Calculations on the reaction SiMe2(nBu)(NMe2) → SiC8H21N(H)* (in which the surface's O-H bond parts, with what it took from the surface in brackets; SiMe2(nBu)(NMe2) = butyl(dimethylamino)dimethylsilane) on amorphous SiO<sub>2</sub> with 4.1 OH per 100 Å² of surface (in-plane cell area 1.45 nm²) with optB88-vdW//r2SCAN+rVV10 (remark: not checked against measurements; one patch of a glass that a learned potential made; the slab has a lower form) yield a reaction energy to the adsorbed products, relative to the separated reactants of -1.85 eV.
Calculations on the gas-phase dissociative electron attachment e⁻ + GaMe2(NMe2) → GaMe(NMe2) + CH3⁻ with r2SCAN-D4//ωB97X-D3(BJ) (remark: not checked against measurements) yield an E<sub>th</sub> (thermochemical, 0 K) of 3.15 eV.
With r2SCAN meta-GGA, we obtain for (N_O + F) near the a-SiO<sub>2</sub>/a-InGaZnO<sub>4</sub> interface (model 2) (in the amorphous InGaZnO<sub>4</sub>, 6.4 Å away from interface 1) (remark: one site in one model; shallow levels aren't counted; a nearby site is lower; a lower state of another sort isn't counted; includes a wider rearrangement of the stack; its depth differs with its charge) a stable charge state at the VBM of amorphous InGaZnO<sub>4</sub> of 4 e and a q(E<sub>F</sub> = E<sub>CBM</sub>), a-InGaZnO<sub>4</sub> of -2 e.
With r2SCAN+rVV10, we obtain for a C atom (bonded to 3 H and C; one of 2 alike) of intact adsorbed iPrOH on Ru(0001), with a quarter layer of O in hcp hollows (2×2) (coverage 0.99 per nm²) a C-H bond distance of 1.09 angstrom, a d_C-C of 1.51 angstrom and a vertical distance above the highest heavy atom of the adsorbate-free surface of 3.0 angstrom.
Calculations on the sublimation Zn2(C9H18NO)2(Et)2(s) → Zn2(C9H18NO)2(Et)2(g) (C9H18NO has SMILES CC1(C)CCCC(C)(C)N1[O-]) (molecular crystal, sp. gr. C2/c, Z(primitive) = 2) with rev-vdW-DF2 (remark: this method missed its lab check on differences between like compounds; this functional's sublimation energies depend on the pseudopotentials) yield a static energy of sublimation ΔE<sub>sub</sub>, phonons and molecular vibrations excluded of 149.9 kJ/mol, a heat of sublimation at 298 K (approximated as static energy − 2RT) of 145.0 kJ/mol, a cohesive energy of the crystal relative to unrelaxed molecules of 154.0 kJ/mol and a ΔE<sub>relax</sub> (isolated molecule, crystal geometry → optimized geometry) of -4.0 kJ/mol.
Calculations on the reaction SiH2Cl2(g) + H* → SiH2Cl* + HCl(g) (exchange with a surface group; the two bonds swap partners) at a surface Ge atom on H-covered Ge(111) (1.25 nm² cell) with ωB97M-V//r2SCAN+rVV10 (remark: not checked against measurements) yield a forward reaction barrier from the adsorbed state of 2.20 eV, a TS energy vs. separated reactants of 1.92 eV, a barrier for the back reaction of the adsorbed products of 1.63 eV and an overall barrier height, largest energy difference between any state and a later, higher one, counting desorption of 2.20 eV.
Calculations on an O atom (of a hydroxyl; neighbours Ga at 2.05 Å (which has 5 O), In at 2.28 Å (5 O), In at 2.34 Å (6 O); H at 0.991 Å; 0.99 Å from the defect) at interstitial H (charge +1; as a hydroxyl; nearest metals Ga at 2.4 Å, Zn at 2.6 Å, In at 2.6 Å, Ga at 2.7 Å and Zn at 2.9 Å) in In-Ga-Zn oxide (amorphous, 1:3:2 metal atomic ratio) (broadened by 1 eV, energy scale aligned to the experimental peak of ZnO) with LAK with a full core hole on r2SCAN geometries (remark: not checked against measurements; a learned potential made the glass) yield a cross section at the 1st of 3 maxima in the O K-edge NEXAFS spectrum of 1.19 Mb, a X-ray absorption cross-section σ at the 2nd of 3 O K-edge peaks of 1.16 Mb and an O K-edge absorption cross section at the 3rd of 3 peaks of 0.74 Mb.
With rev-vdW-DF2, we obtain for the elementary step SiHBr<sub>3</sub>* + * → SiHBr<sub>2</sub>* + Br* on Mo(110) (remark: it probably has a faster way to split) a silicon-bromine distance in the activated complex (bond being broken) of 2.35 angstrom, a ν‡ (magnitude of the imaginary frequency, fixed slab) of 31 cm⁻¹, a net Bader charge on the adsorbate in the activated complex of -0.31 e and a ZPE correction to the forward barrier of -0.02 eV.
With scalar-relativistic r2SCAN, we obtain for an isolated pair of neutral Kr and Tc atoms (lowest electronic state found, head-on collision, by centre-of-mass energy) (remark: not checked against measurements) a distance of closest approach r<sub>0</sub> at E = 1000 eV of 0.643 angstrom and a distance of closest approach r<sub>0</sub> at E = 3000 eV of 0.4622 angstrom.
Calculations on the reaction N-H* + Si2Cl6 → N-Si(SiCl3)Cl2* + HCl on a-Si<sub>3</sub>N<sub>4</sub> with 4.3 NH<sub>2</sub>/nm² and 4.3 NH/nm² (in-plane cell area 1.16 nm²) with HSE06-D3(BJ)//r2SCAN+rVV10 (remark: not checked against measurements; its edge-sharing tetrahedra may be unusually reactive; one patch of a glass that a learned potential made; the slab has a lower form) yield a reaction energy from the separated reactants to the separated products of -0.59 eV.
Calculations on a P atom (in Cl2P; bonded to 2 Cl, and to O of the surface) of reacted PCl3 (split into Cl2P (on O) and HCl (with H from the slab, with no bond to the surface)) on a-Al<sub>2</sub>O<sub>3</sub> functionalized with OH at 7.2 groups/nm² (adsorption density 0.90 nm⁻²) with PBEsol ΔSCF on r2SCAN+rVV10 geometries (remark: not checked against measurements; one small patch, and a learned potential made the glass; the surface is metastable, as it has a lower form; other products may be lower) yield a P 2p3/2 binding energy shift relative to P bonded to 3 Cl in gas-phase PCl<sub>3</sub> of -1.92 eV.
Calculations on adsorbed SiH<sub>4</sub> on rutile TiO<sub>2</sub>(110) after fluorination to 5.2 terminal plus 5.2 bridging F per nm² (coverage 0.87 per nm², reacted: split into SiH2F2 (with F2 from the surface, unbound) and H2 (unbound), 2 Si-H bonds opened and 1 H-H bond formed) with RPBE-D3//r2SCAN+rVV10 (remark: not checked against measurements; electrons probably enter the slab's conduction band, so it's sensitive to the cell and method; depends on the slab's thickness; the surface is metastable, as it has a lower form; other products may be lower) yield an adsorption energy of the reacted state relative to the gas-phase molecule (negative if exothermic) of -2.35 eV.
With optB88-vdW//rev-vdW-DF2, we obtain for adsorbed Al(CH<sub>3</sub>)<sub>2</sub>F on Al/Ir-terminated IrAl(110) (remark: the same calculation in rev-vdW-DF2 missed its lab check) a chemisorption or physisorption energy (negative if bound) of -2.01 eV and an E<sub>f</sub> (vs. Al(s), CH<sub>4</sub>(g), HF(g), H<sub>2</sub>(g)) of -2.35 eV.
Calculations on the elementary step PH<sub>2</sub>* + * → PH* + H* on Rh(111) with RPBE//rev-vdW-DF2 (remark: the saddle is mainly another motion than the bond's breaking) yield an E<sub>a</sub> from the adsorbed reactant of 0.13 eV.
With r2SCAN meta-GGA, we obtain for an O atom (bonded to 2 Ga and 1 Zn; to 1 In, 1 Ga and 1 Zn without the defect; 1.89 Å from the defect) at an O vacancy holding one H (charge -1; as H on metal; the missing O was bonded to 2 Ga and 1 Zn; nearest metals Ga at 1.7 Å, Ga at 1.9 Å, Zn at 2.4 Å, Ga at 2.6 Å and Ga at 3.7 Å) in In-Ga-Zn oxide (amorphous, 2:1:1 metal atomic ratio) (remark: not checked against measurements; a learned potential made the glass; the structure isn't a minimum in HSE06; metals trap two of the electrons, and in HSE06 such forms are almost never as stable as charge +1; without the cell's charged background, about 0.2 eV higher per unit of positive charge; with the core hole its sign may differ) a ΔE<sub>B</sub>(O 1s, initial state) with respect to the pristine-film O average of 0.28 eV and an initial-state contribution to the O 1s binding energy shift, referenced to the same atom with no defect present of -0.11 eV.
Calculations on the reaction N-H* + MgCp2 → N-Mg(C5H5)* + CpH (first ligand exchange) on AlN(10-10) passivated with NH<sub>2</sub> on Al and H on N, one on each top-layer atom (in-plane supercell area 0.93 nm²) with rev-vdW-DF2//r2SCAN+rVV10 (remark: r2SCAN+rVV10 missed its lab check on barriers; a higher saddle may lie on the way) yield a forward reaction barrier from the adsorbed state of 0.89 eV, a TS energy vs. separated reactants of -0.08 eV, a barrier for the back reaction of the adsorbed products of 0.15 eV and an overall barrier height, largest energy difference between any state and a later, higher one, counting desorption of 1.09 eV.
Calculations on an isolated pair of neutral Ar and Mo atoms (lowest electronic state found, spin-unrestricted) with scalar-relativistic PBE0 (remark: unlike r2SCAN's) yield an excess of α over β electrons at an interatomic distance of 0.3 Å of 4.
Calculations on the gas-phase dissociative electron attachment e⁻ + SiMe2F(NHSiMe3) → SiMeF(NHSiMe3) + CH3⁻ with B2GP-PLYP-D3(BJ)//ωB97X-D3(BJ) (remark: not checked against measurements) yield an E<sub>th</sub> (thermochemical, 0 K) of 4.03 eV.
Calculations on Mg-doped zinc-blende ZnO (75% of cations replaced) (relaxed lattice parameters and positions (zero stress), one Mg<sub>36</sub>Zn<sub>12</sub>O<sub>48</sub> SQS, no configurational averaging) with r2SCAN meta-GGA (remark: not checked against measurements) yield an a-axis length of 4.558 angstrom.
With PBEsol at r2SCAN's lattice, we obtain for the C-H pair (C<sub>i</sub>–H<sub>i</sub>) in 4H-silicon carbide (4H, q = +1, Cs symmetry) a bond length r(C–H) in the defect centre of 1.113 angstrom.
Calculations on adsorbed TiF<sub>2</sub> on N/Ti-terminated TiN(100) with RPBE//rev-vdW-DF2 (remark: the same calculation in rev-vdW-DF2 missed its lab check) yield a formation energy (reference species: Ti(s), HF(g), H<sub>2</sub>(g)) of -2.96 eV.
With B2GP-PLYP-D3(BJ)//ωB97X-D3(BJ), we obtain for the gas-phase dissociative electron attachment e⁻ + GeF2Cl → GeFCl⁻ + F (remark: not checked against measurements) an E<sub>th</sub> (thermochemical, 0 K) of 1.94 eV.
With DFT (PBEsol), we obtain for the 8-formula-unit cell of α-PbO<sub>2</sub>-phase TiO<sub>2</sub> containing 2 Sc and 1 Mo in place of Ti atoms (minimum-energy configuration among those examined, at zero applied stress) (remark: the same calculation in r2SCAN+rVV10 missed its lab check; these methods wrongly put other TiO2 phases below rutile; the α-PbO2-type cell's phonons weren't tested) an energy relative to rutile of -45.9 meV per formula unit.
With rev-vdW-DF2 on r2SCAN+rVV10 geometries, we obtain for the reaction P=O + NH3 → P(NH2)-OH of one molecule with one P=O bond in B/P co-doped amorphous silica (3 B and 2 P per 14 Si, Si<sub>28</sub>B<sub>6</sub>P<sub>4</sub>O<sub>75</sub> supercell) (mean from a sample of 3 typical bonds) (remark: barely checked against measurements; the glass is a bond-switching model; probably about 0.2 eV too low, to judge by coupled cluster on molecules) a transition state energy E<sub>TS</sub> (referenced to the free gas and pristine glass) of 1.39 eV.